First-principles data

According to r2SCAN+rVV10, coherently strained Re on Mg(0001) (3 monolayers) has a work function of 4.47 eV, a shortest distance between the first layer and substrate Mg atoms of 2.85 Å, an absolute Hirshfeld spin moment per atom of the top layer of 0.00 μ_B and a d-band centre of the outermost atomic layer, referenced to the Fermi energy of -0.83 eV. According to HSE06-D3//r2SCAN+rVV10, AlMe3 adsorbed on bare β-Si3N4(10-10) (coverage 0.76 per nm², reacted: split into AlCH3 (on N) and 2 × CH3 (on Si), 2 Al-C bonds opened) (remark: not checked against measurements) has a reactive adsorption energy (against half a free Al2Me6 molecule) of -8.02 eV. At the RPBE ΔSCF on r2SCAN+rVV10 geometries level, an N atom (in C8H23HfN4; bonded to 2 C and Hf, and to W of the surface; one of 3 alike) of reacted Hf(NMe2)4 (split into C8H23HfN4 (on W) and H (on W)) on bare W(110) slab (coverage 0.88 per nm²) (remark: its lab check passed, but had no case like this; other products may be lower) shows a N 1s core-level binding energy (CLBE, Fermi-level reference, aligned to one measured peak) of 398.85 eV. At the DFT-PBEsol level, Al-site Zn at the [1-10] symmetric tilt Σ3 (112) grain boundary in CsCl-type NiAl (one solute atom per 0.80 nm²) (remark: not checked against measurements) shows a min E_seg vs. substitutional solute in bulk NiAl (E_seg < 0: segregation favored) of -0.19 eV. According to DFT-PBEsol, hexagonal HfB2 (r2SCAN structure) has a ⟨v_F⟩ of 9.82 ×10⁵ m/s. At the DFT-r2SCAN level, a Zn atom (bonded to 4 O at 1.92 to 2.10 Å) in amorphous In-Ga-Zn oxide (In:Ga:Zn = 2:1:1) (defect-free, quenched sample 1) (remark: such values missed their lab check; a learned potential made the glass) shows a ⁶⁷Zn NQCC (C_Q) of -23.7 MHz and a quadrupolar asymmetry parameter η_Q of 0.83. According to PBEsol ΔSCF on r2SCAN+rVV10 geometries, a C atom (bonded to H and 2 C, and to Mo of the surface; C-C 1.43 to 1.45 Å, C-surface Mo 2.58 Å; one of 2 alike) of intact adsorbed benzotriazole on bare Mo(110) slab (coverage 0.89 per nm²) (remark: its lab check passed, but had no case like this) has a C 1s core-level binding energy (CLBE, Fermi-level reference, aligned to one measured peak) of 284.74 eV. According to ωB97M-V//ωB97X-D3(BJ), H-atom loss from the weakly bound gas-phase complex C2H5Cl⁻ to give CH3CHCl⁻ (parent molecule: chloroethane) (remark: not checked against measurements) has a dissociation energy D_0 of 3.76 eV.